LDA (VWN) gives MoRu3 (space group P-6m2) a DOS near EF (about ±0.2 eV) of 0.947 states/eV per atom and an average band velocity magnitude at EF of 4.704 10⁵ m/s.